Calculations on Bi6Ti3RuO18 (space group P1) with r²SCAN yield a local magnetic moment on Ru of 1.01 Bohr magnetons.

With r²SCAN, we obtain for Ni2CoV (space group P4/mmm) a local magnetic moment on V of 0.87 Bohr magnetons and a local magnetic moment on Co of -0.99 Bohr magnetons.

Calculations on SnCrZnF6 (space group Cc) with r2SCAN+U yield a local magnetic moment on Cr of 3.06 Bohr magnetons.

With r2SCAN+rVV10, we obtain for Pu2UK2S6 (space group C2/m) a local magnetic moment on U of 1.96 Bohr magnetons and a local magnetic moment on Pu of 4.70 Bohr magnetons.

Calculations on Pt6Fe5Cr (space group Cmmm) with r²SCAN yield a local magnetic moment on Cr of -3.14 Bohr magnetons.

With r²SCAN, we obtain for TaCo4Au (space group F-43m) a local magnetic moment on Ta of -0.50 Bohr magnetons, a local magnetic moment on Co of 1.77 Bohr magnetons and a local magnetic moment on Au of -0.04 Bohr magnetons.

With r2SCAN+U, we obtain for RhCrO4 (space group I4_1md) a local magnetic moment on Cr of 1.97 Bohr magnetons and a local magnetic moment on Rh of -0.50 Bohr magnetons.

With r2SCAN+rVV10, we obtain for NpSeBr9 (space group P2_1/m) a local magnetic moment on Np of 2.34 Bohr magnetons.